r2SCAN predicts that TiAl3-type Pd3In (I4/mmm) has a formation energy of -0.50 eV/atom.
evGW0 from r2SCAN predicts that wurtzite AlP (P63mc) has a least direct gap by evGW0 of 3.69 eV. As measured, AlP (F-43m) has a smallest direct gap of 3.62 eV.
r2SCAN+rVV10 gives brucite-type FeH₂O₂ a density of 3.69 g/cm³, an energy above competing phases of 84 meV/atom and a cohesive energy of 4.20 eV/atom. Experimentally, it has a density of 3.4 g/cm³ (hexagonal, 298 K) and a cohesive energy of 1918.9 kJ/mol (298 K).
HSE06 gives orthorhombic Ga₂P₄Sr₃ (Pnnm) a volume of 25.1 Å³/atom.
r2SCAN gives BaRhO3 (P63/mmc) (remark: the crystal is unstable) an energy to give off O2 of 2.24 eV per molecule.
r2SCAN+U predicts that goethite (FeO(OH)) (Pnma) has a calculated least direct gap of 2.31 eV.
HSE06 gives rhombohedral B₆S (R3̄m) a calculated band gap of 2.06 eV.
r2SCAN+rVV10 gives orthorhombic As₂O₃ (Fdd2) a shear modulus of 8 GPa and a Young's modulus of 21 GPa. As measured, As2O3 (amorphous) has a shear modulus of 4.5 GPa and a Young's modulus of 11.9 GPa.
PBE predicts that rhombohedral P₂Sr₂Th (R3̄m) has a density of 4.68 g/cm³, an energy above competing phases of 15 meV/atom, a cohesive energy of 4.45 eV/atom and a states at Fermi level of 0.49 per eV per atom.
PBEsol predicts that orthorhombic CuGe₃Li₂Y₃ (Amm2) (remark: metallic, and in good metals electrons carry most of the heat) has a Debye mean of the sound speeds of 3.48 km/s, a highest sound speed in any direction of 5.63 km/s, a lowest sound speed in any direction of 2.75 km/s, an acoustic impedance of a polycrystal of 28.2 MRayl and a least lattice thermal conductivity at 300 K by Cahill's model of 0.82 W/(m K).
r2SCAN predicts that trigonal O₉SZr₃ (P3̄) has a net magnetic moment of 0.00 μB/atom.
HSE06 predicts that cubic F₆KRb₂Tl (Fm3̄m) has a calculated band gap of 5.78 eV.